Simulation summary

Crystal  Space group  Functional  E_form [eV atom⁻¹]
Ce2V2C3  C2/m  DFT (r2SCAN)  -0.45